{"formula": "CaMgZn2Se4", "sg": "Amm2", "xc": "GGA-PBEsol", "calculated band gap E_g [eV]": 1.63}
{"formula": "Y2Sc3GaN6", "sg": "Pm", "xc": "PET-OMAD-S (machine-learned potential)", "enthalpy of formation [eV/atom]": -1.63}